First-principles data

When tetragonal CuAl3As2S2 in P-4m2, #115 is calculated with PET-OMat-S (machine-learned potential) (remark: without LO-TO splitting), the highest zone-center phonon frequency is 423 cm⁻¹.
When rhombohedral TaSnSi4CGe5 in R3, #146 is calculated with DFT-LDA, the density of states within about 0.4 eV of the Fermi level is 0.429 states/eV per atom.
We ran r2SCAN meta-GGA on monoclinic HgBiSb in C2/m, #12 (remark: doubtful: this method may have relaxed the cell to another structure than the given one) and found that its density of states within about 0.2 eV of the Fermi level is 0.249 states/eV per atom.
When Cs2CdS2 in Ibam is calculated with DFT (PBEsol) (remark: doubtful), the hole mass (harmonic mean over directions) is 1.755 m_e.
We ran vdW-DF-C09 on SrPt2Zn3 in P6/mmm (remark: doubtful: it includes the strain energy of another functional's geometry) and found that its formation energy is -0.61 eV per atom.
When orthorhombic ScInGa2Se6 in Imm2, #44 is calculated with DFT (PBEsol), the lowest optical phonon at the zone centre (negative if imaginary) is -144.9 cm⁻¹.
We ran PET-MAD-S 1.6 (machine-learned potential) on BiAs3Te6 in P21/m and found that its shear modulus (Hill average) is 7.03 GPa, its Young's modulus (Hill average) is 17.91 GPa, its Poisson's ratio (Hill average) is 0.273, its longitudinal speed of sound in a polycrystal is 1.964 km/s, its transverse speed of sound in a polycrystal is 1.097 km/s and its elastic Debye temperature is 112.2 K.
When orthorhombic zirconium pentatelluride in Cmcm, #63 ([001] axis strained uniaxially by +0.75%) is calculated with r2SCAN+D3(BJ), the volume is 33.9 Å³ per atom.
We ran PBEsol+DMFT on orthorhombic Y2MnCuSi4 in Amm2, #38 and found that its computed band gap is 0.00 eV.
We ran LAK on trigonal Y2ZrC3 in P-3m1, #164 and found that its density of states within about 0.2 eV of the Fermi level is 0.595 states/eV per atom.
We ran DFT (PBEsol) on trigonal Ho2CN2O2 in P-3m1, #164 (at p = 20 GPa) (remark: doubtful: the cells may be in different spin or electronic states, so their differences needn't come from the stated change) and found that its mean electron effective mass is 8.71 electron masses.
We ran HSE06 hybrid DFT on tetragonal copper(II) molybdate in P4/nbm, #125 and found that its net magnetic moment is 0.17 μB per atom.
When Rh3IrAl4 in P4/mmm (-1% biaxial strain in the (110) plane) is calculated with HSE06 hybrid DFT, the density of states within about 0.2 eV of the Fermi level is 0.165 states/eV per atom, the energy relative to the unstrained cell is 3.664 meV/atom and the mean in-plane stress, positive in tension is -4.593 GPa.
When Sr3PtIn3Sn2 in P-62m (+0.5% uniaxial strain along [0001]) is calculated with r2SCAN meta-GGA, the volume is 27.9 Å³ per atom.
We ran HSEsol on cubic Ba2SnTiO6 in Fm-3m, #225 and found that its computed band gap is 4.41 eV.
We ran SevenNet-l3i5 (machine-learned potential) on hexagonal TlHgNO3Cl2 in P63/mmc, #194 and found that its shear modulus (Hill average) is 2.56 GPa, its Young's modulus (Hill average) is 7.17 GPa, its elastic constant C11 is 21.82 GPa, its elastic constant C12 is 14.38 GPa, its elastic constant C13 is 12.54 GPa and its elastic constant C33 is 10.31 GPa.